Simulation summary

Compound & Space group & Method & Mean density of states in a window of roughly ±0.2 eV centred on E$_F$ [states/eV per atom] & Average electron speed at the Fermi level [10⁵ m/s] \\
\hline
Ir2RhPt & Pmm2 & HSE06 & 0.792 & 5.745 \\